First-principles data

compound, symmetry, functional, G-modulus [GPa], elastic modulus [GPa], Poisson's ratio, ρ_calc [g/cm³], bulk modulus [GPa], universal elastic anisotropy index, expt.
rhombohedral Rh₄Zr₃Y, "R-3m, rhombohedral", DFT-r2SCAN, 42.8, 115, 0.34, 8.52, 109, 0.73, -
monoclinic In₂Cu₂TeS₃, "C2, monoclinic", DFT-r2SCAN, 25.5, 67.8, 0.33, 5.18, 65.8, 0.93, -
hexagonal SnGaCa, "P6₃/mmc, hexagonal", DFT-r2SCAN, 33.5, 81.3, 0.21, 4.95, 45.3, 0.26, -
PtTe2, P63mc, r2SCAN+rVV10, 22.7, 58.6, 0.29, 9.43, 36.7, 2.3, "PtTe2 (CdI2 type, P-3m1): density = 9.8 g/cm³ (single crystal, slightly Pt-deficient, trace S, hydrostatic weighing)"